Pd<sub>3</sub>AgCu<sub>2</sub> in P-3m1, #164, +1.2% shear strain between [11-20] and [0001] | HSE | calculated band gap: 0.0 eV
ordered Al<sub>0.25</sub>In<sub>0.25</sub>Ga<sub>0.5</sub>As<sub>0.75</sub>Sb<sub>0.25</sub> in Amm2, #38 | r²SCAN | volume: 26 Å³/atom